{"compound": "WTaCN", "space_group": "P-6m2, No. 187", "system": "neutral point defect V_N, 32-atom simulation cell", "method": "HSE06", "density of states N(E) averaged over approximately EF ± 0.4 eV [states/eV per atom]": 0.230}
{"compound": "BiPtCa4O", "space_group": "I4mm, No. 107", "method": "HSE06", "density of states N(E) averaged over approximately EF ± 0.4 eV [states/eV per atom]": 0.271}
{"compound": "Ca5Sc3", "space_group": "Cmmm", "method": "PBEsol", "density of states N(E) averaged over approximately EF ± 0.4 eV [states/eV per atom]": 1.867, "Hill-averaged shear modulus GH [GPa]": 7.11, "VRH-averaged elastic modulus E [GPa]": 19.52, "Voigt-Reuss-Hill Poisson ratio ν_VRH": 0.373, "longitudinal wave velocity of the polycrystalline aggregate [km/s]": 4.032, "aggregate shear-wave velocity VS [km/s]": 1.814}
{"compound": "2H-TaSe2", "space_group": "P6_3/mmc, No. 194", "system": "point defect Ga_Ta, 1 in every 8 substituted", "method": "HSE06+D3(BJ)", "remark": "doubtful: the cells may differ in a second way, such as a distortion that only some of them made, so their differences needn't come from the stated change", "density of states N(E) averaged over approximately EF ± 0.4 eV [states/eV per atom]": 0.334}
{"compound": "W", "space_group": "Im-3m, No. 229", "system": "point defect Na_W, 1 in every 32 substituted", "method": "PBEsol", "density of states N(E) averaged over approximately EF ± 0.4 eV [states/eV per atom]": 0.444}
{"compound": "TaHfC2", "space_group": "R-3m, No. 166", "system": "point defect Nb_Ta, 1 in every 7 substituted", "method": "PBEsol", "density of states N(E) averaged over approximately EF ± 0.4 eV [states/eV per atom]": 0.273}
{"compound": "Zr5P2Se4", "space_group": "C2/m, No. 12", "method": "vdW-DF3-opt1", "density of states N(E) averaged over approximately EF ± 0.4 eV [states/eV per atom]": 0.376}
{"compound": "MoNbSi", "space_group": "P-62m, No. 189", "method": "rSCAN", "density of states N(E) averaged over approximately EF ± 0.4 eV [states/eV per atom]": 0.399}
{"compound": "Co12Hf2P7", "space_group": "P-6, No. 174", "method": "LDA", "density of states N(E) averaged over approximately EF ± 0.4 eV [states/eV per atom]": 0.822, "near-EF spin polarization [%]": -12.62, "largest on-site spin moment [μ_B]": 0.573}
{"compound": "CuCo4Ti", "space_group": "F-43m, No. 216", "system": "point defect Pt_Cu, 1 in every 4 substituted", "method": "r²SCAN", "remark": "doubtful", "density of states N(E) averaged over approximately EF ± 0.4 eV [states/eV per atom]": 0.921, "near-EF spin polarization [%]": -57.00, "net spin magnetic moment per cell [μ_B]": 22.06, "largest on-site spin moment [μ_B]": 1.670}
{"compound": "Pt2Te", "space_group": "C2/m, No. 12", "system": "point defect Pb_Pt (8-fold site), 1 in every 24 substituted", "method": "r²SCAN", "density of states N(E) averaged over approximately EF ± 0.4 eV [states/eV per atom]": 0.428}
{"compound": "Ti2Te", "space_group": "I4/mmm", "system": "Pb substituting for Ti, 1 in 18", "method": "rev-vdW-DF2", "density of states N(E) averaged over approximately EF ± 0.4 eV [states/eV per atom]": 0.975}
{"compound": "Hf2ZrIr9", "space_group": "P4/mmm", "system": "Na substituting for Hf, 1 in 4", "method": "WC", "density of states N(E) averaged over approximately EF ± 0.4 eV [states/eV per atom]": 0.852}
{"compound": "SnNiNb", "space_group": "P6_3/mmc, No. 194", "method": "r2SCAN+rVV10", "density of states N(E) averaged over approximately EF ± 0.4 eV [states/eV per atom]": 0.774}
{"compound": "Co2NiTe4", "space_group": "I4_1/amd, No. 141", "system": "neutral point defect Ni_i, 28-atom simulation cell", "method": "optB86b-vdW", "density of states N(E) averaged over approximately EF ± 0.4 eV [states/eV per atom]": 0.448}
{"compound": "Pd3PtFe4", "space_group": "Pmma, No. 51", "system": "neutral point defect V_Pd (site 3 of 3), 32-atom simulation cell", "method": "PBEsol", "density of states N(E) averaged over approximately EF ± 0.4 eV [states/eV per atom]": 0.832, "near-EF spin polarization [%]": -56.40, "net spin magnetic moment per cell [μ_B]": 51.38, "largest on-site spin moment [μ_B]": 2.965}
{"compound": "Mo3TaS3Se5", "space_group": "P3m1, No. 156", "system": "neutral point defect Mo_Se (site 2 of 5), 36-atom simulation cell", "method": "rMS-RPBEl", "density of states N(E) averaged over approximately EF ± 0.4 eV [states/eV per atom]": 0.339}
{"compound": "Pd6TiSc", "space_group": "P4/mmm, No. 123", "method": "vdW-DF3-opt1", "density of states N(E) averaged over approximately EF ± 0.4 eV [states/eV per atom]": 0.537}
{"compound": "TiMoAuAl", "space_group": "Pmmm", "system": "Hf substituting for Ti, 1 in 8", "method": "SCAN+rVV10", "density of states N(E) averaged over approximately EF ± 0.4 eV [states/eV per atom]": 0.622}
{"compound": "GaB3N2P2", "space_group": "Cm, No. 8", "system": "neutral point defect V_P (next to 2 B), 32-atom simulation cell", "method": "HSEsol", "density of states N(E) averaged over approximately EF ± 0.4 eV [states/eV per atom]": 0.124}
{"compound": "Mo6TaTi2", "space_group": "C2/m, No. 12", "method": "LDA", "density of states N(E) averaged over approximately EF ± 0.4 eV [states/eV per atom]": 0.859}
{"compound": "InCo2Ta", "space_group": "Fm-3m, No. 225", "system": "point defect Sn_In, Sn doping level: 25%", "method": "r²SCAN", "density of states N(E) averaged over approximately EF ± 0.4 eV [states/eV per atom]": 0.151, "near-EF spin polarization [%]": 90.51, "net spin magnetic moment per cell [μ_B]": 9, "largest on-site spin moment [μ_B]": 1.271}
{"compound": "Mo3WGe5Si3", "space_group": "P4mm, No. 99", "system": "neutral point defect Ge_Si (next to 1 Ge, 1 Mo, 4 Si and 4 W), 48-atom simulation cell", "method": "PBEsol", "density of states N(E) averaged over approximately EF ± 0.4 eV [states/eV per atom]": 0.211}
{"compound": "In3S4", "space_group": "P-1, No. 2", "method": "r2SCAN+SOC", "density of states N(E) averaged over approximately EF ± 0.4 eV [states/eV per atom]": 0.184}